DFT results

SrHg2Sn2 in P21/m | r2SCAN | D_calc 8.436 g/cm³ | ⟨d_NN⟩ 2.952 Å | lattice constant a 4.853 Å | b 4.915 Å | lattice constant c 11.99 Å | lattice parameter β (conventional cell) 91.42 degrees